Computed values

SiC (P3m1), +1% biaxial strain in the (11-20) plane
functional: GFN1-xTB (tight binding)
computed lowest direct band-gap energy E_dir: 2.881 eV
experimental value: unstrained SiC (cubic, F-43m): smallest direct gap = 6.0 eV (300 K)

C5FeO5 (C2/c), at 3 GPa
functional: DD-r2SCANH
computed lowest direct band-gap energy E_dir: 6.351 eV

CaK2Se2 (calcium potassium selenide) (P-3m1)
functional: RS-DDH
computed lowest direct band-gap energy E_dir: 3.561 eV

Rb2MgIBr3 (Immm), at 4.5 gigapascals
functional: M05-2X
computed lowest direct band-gap energy E_dir: 7.881 eV